Computed values

| crystal | symmetry | case | method | remark | result |
|---|---|---|---|---|---|
| CH3N(C)CH3 adsorbed on the Ru (0001) facet | - | - | optB88-vdW//rev-vdW-DF2 | the same calculation in rev-vdW-DF2 missed its lab check | formation energy (gas-phase references: CH4, NH3, H2) 1.90 eV |
| clean AlAs(110) | - | band of the bend of AsH bonded to three Al (the lower in wavenumber of 2 such; one mode per cell) at the reacting site after the step AsH2C(CH3)3(g) → AsHC(CH3)3* + H* (at two bonded surface atoms (bare Al and bare As)), computational cell 1.4 nm² in area | GGA-PBEsol | not checked against measurements; the product may have lower forms; rough, from few k-points | infrared intensity per cell, sum of the two in-plane polarizations 53 km/mol |
| α-quartz SiO2 | P3_221, trigonal | C_O-C_O pair, charge -1, spin 1/2, about C1 symmetry, nucleus: O with 2 Si at 1.60 to 1.64 Å, 2.86 Å from the atom with the most spin | PBEsol on HSE06 geometries | - | isotropic part of the ¹⁷O hyperfine tensor -11.7 MHz; oxygen-17 anisotropic hyperfine constant b, defined by A∥ = a + 2b -1.87 MHz; oxygen-17 quadrupole coupling constant (QCC) -4.85 MHz; Voronoi atomic spin population ρ 0.015 electrons |
| rutile (TiO2) | - | point defect F_O | HSE | - | minimum F–Ti interatomic distance in charge state +1 2.12 Å; displacement of F from the lattice site in charge state +1 0.03 Å; minimum F–Ti interatomic distance in charge state 0 2.08 Å; displacement of F from the lattice site in charge state 0 0.04 Å |
| gaseous Rh(C2H5)Cl2 | - | - | ωB97M-V//ωB97X-D3(BJ) | a ground state's spin is unsure | spin-splitting energy E(S = 1) − E(S = 0) 8.9 kJ mol⁻¹ |
| amorphous InGaZnO4 (cooled at 270 K/ps) | - | O atom (bonded to 1 Ga and 3 Zn at 1.84 to 2.17 Å), defect-free, quenched sample 7 | LAK on r²SCAN geometries | such values missed their lab check; a learned potential made the glass | ¹⁷O NMR quadrupolar coupling parameter C_Q -3.36 MHz |
| Si dangling bond (backed by two Si and one O) with added O near the interface of HfO2 on Si(001) | - | depth 0.5 Å in the Si, upper (001) face against HfO2, interface 1 | HSE | one site in one model; the passivant also bonds to other atoms | total spin moment in charge state -1 0.00 μB; distance from the O atom to its nearest bonded neighbor, Si, in the -1 charge state 1.595 Å; IAO charge of the O atom, charge state -1 -0.93 e |
| solution-phase equilibrium SO4²⁻ + [Zn(H2O)6]²⁺ ⇌ [Zn(SO4)(H2O)5]⁰ + H2O (solvent: water) | - | ligand, in any protonation state: sulfate | r²SCAN-D4/SMD//B3LYP-D4 with no outer waters | the same calculation in ωB97M-V/SMD missed its lab check; the method's mean absolute error on like measurements is 8.8 log units | log10 of the stability constant at 25 °C 10.8 |